First-principles data

ωB97M-V with measured sublimation enthalpies run on net reaction Mo(PF3)6(gas) + 18 CH3CH(CH3)OH(gas) → Mo(solid) + 18 CH3C(CH3)O(gas) + 6 PH3(gas) + 18 HF(gas) (remark: this method missed its lab check) finished: reaction enthalpy ΔH at T = 298 K = 22.30 eV